Computed values

Crystal & Case & Theory & Remark & Energy relative to 0.875 perovskite CaTiO3 + 0.125 perovskite SrHfO3 [meV per formula unit] \\
\hline
perovskite CaTiO3 with 1 Sr for Ca and 1 Hf for Ti in 8 formula units & one quasi-random cell, stress-free & r2SCAN+rVV10 & not checked against measurements; the perovskite cell's tilts and polarity may come from its cation order & 58.6 \\